Computed values

With GGA-PBEsol, we obtain for BaYCo2O5 in P4/mmm (spins ferromagnetic) a total magnetic moment per atom of 0.18 μ_B/atom. With PET-MAD-S 1.6 (machine-learned potential), we obtain for CdTl4P4Se in R3m a lowest zone-center optical phonon frequency (negative if imaginary) of 21.92 1/cm. Calculations on rock-salt NbC in Fm-3m (+0.8% biaxial strain in the (110) plane) with MEAM (force field) yield a strain energy Es of 2.841 meV atom⁻¹ and a ⟨σ∥⟩ (tension positive) of 4.753 GPa. Calculations on YNi4Si6 in I-42m (on the lattice of YRu4Si6) with GGA-PBEsol yield a density of states within about 0.4 eV of the Fermi energy of 0.478 states/eV per atom. With vdW-DF2, we obtain for Sc5Pt4Li in P4/mmm (-1.6% biaxial strain in the (001) plane) a density of states within about 0.2 eV of the Fermi energy of 0.874 states/eV per atom. With GGA-PBEsol, we obtain for Ti5TaFe6 in Immm a mean atomic volume of 12.6 Å³ per atom. With BLYP, we obtain for W18O49 in P2/m (-0.75% biaxial strain in the (001) plane) a calculated band-gap energy of 0.00 eV. With r²SCAN, we obtain for In4SeS in Amm2 a longest In–neighbour distance in the first coordination sphere of 3.184 Å. Calculations on VGaF3 in Pm-3m (-1% biaxial strain in the (001) plane) with HSE yield a calculated band-gap energy of 1.76 eV. Calculations on CuAgSn in R-3m with GGA-PBEsol yield a ρ_calc of 8.541 g/cc, an average nearest-neighbor distance of 2.579 Å, an a of 4.407 Å, a cell parameter along the c axis of 20.12 Å and an average Ag-site bond length (10 nearest neighbors) of 2.853 Å. With GGA-PBEsol, we obtain for Sb5Ga3As8 in Pmm2 a mean atomic volume of 27.1 Å³ per atom. Calculations on Pt2FePd in Imm2 (on the lattice of Pt2FeCo) with HSE yield a density of states within about 0.2 eV of the Fermi energy of 0.352 states/eV per atom, a near-EF spin polarization of -29.30 % and a largest local magnetic moment (spin contribution) of 3.619 μ_B.